Simulation summary

Calculations on the reaction O-AlMe(OiPr)* + O3 → O-Al(OiPr)(CH2-OOOH)* (oxidant's insertion; following O-H* + AlMe2(OiPr) → O-AlMe(OiPr)* + CH4; the grafted Al is bonded to one O and one OH of the surface) on SiO2(101) surface (α-cristobalite) bearing 4.9 OH/nm² as single silanols (1.63 nm² cell) with r2SCAN+rVV10 (remark: not checked against measurements) yield an adsorption energy before reaction (negative if bound) of -0.43 eV, a reaction energy from separated reactants to product of -1.84 eV and a best-site reaction energy, separated reactants to product (best of the sites found) of -2.35 eV. With RPBE//r2SCAN+rVV10, we obtain for the reaction SnH4(g) + H* → SnH3* + H2(g) (exchange with a surface group; the two bonds swap partners) at a surface Ge atom next to Ge on hydrogen-terminated Si(001)-2×1 surface (2.36 nm² cell) (remark: not checked against measurements) an adsorption energy before reaction (negative if bound) of 0.21 eV, a ΔE_rxn from the separated reactants to the separated products of -0.41 eV, an E(adsorbed products) − E(separated reactants), before desorption of -0.25 eV and a desorption energy of the volatile product of -0.16 eV. Calculations on the etch step (*Si)2(*SiH)Si(OH) + H2O2(g) → (*Si)2Si(OH)2 + *SiH(OH) (H2O2 breaking the Si-Si dimer bond) on Si(100)-(2×1), with one H on each dimer atom (1.18 nm² cell) with ωB97M-V//r2SCAN+rVV10 (remark: not checked against measurements) yield an adsorption energy before reaction (negative if bound) of -0.38 eV and a reaction energy relative to the separated reactants of -5.68 eV.